Crystal  System  Theory  Remark  Result
freestanding HfO2 membrane with (-111) faces and 3 cation layers, derived from the monoclinic P21/c polymorph  with 4 × (O replaced by 2 F) on each face per 44 Å² cell  HSE06 on r²SCAN+rVV10 geometries  not checked against measurements  surface energy per unit area (mean of both faces, relative to the crystal and free HF and H2O at 0 K) -0.94 J m⁻²; excess energy over the bulk monoclinic (P21/c) polymorph and free HF and H2O molecules at 0 K -426.8 meV per cation; total-energy change per oxygen atom of the bare film replaced by 2 F, with uptake of HF and release of H2O (exothermic if negative) -1.407 eV; unsigned vacuum potential jump ΔV_vac between opposite faces 0.00 eV; ionisation energy minus that of the adsorbate-free film (taken from the bulk valence band edge, mean of both sides) 2.78 eV
freestanding ZrO2 membrane with (110) faces and 12 cation layers, derived from the monoclinic P21/c polymorph  bare  PBEsol on r²SCAN+rVV10 geometries  not checked against measurements  surface energy per unit area (mean of both faces) 1.38 J m⁻²; E − E(bulk monoclinic P21/c) 275.6 meV per cation; unsigned vacuum potential jump ΔV_vac between opposite faces 0.00 eV